Simulation summary

When Mn2SiSe4 olivine (calculated at 300 K) is calculated with DFT-r2SCAN, the frequency below which heat is carried in 100 nm grains (50%) is 47 cm-1 and the frequency below which heat is carried in 100 nm grains (90%) is 120 cm-1.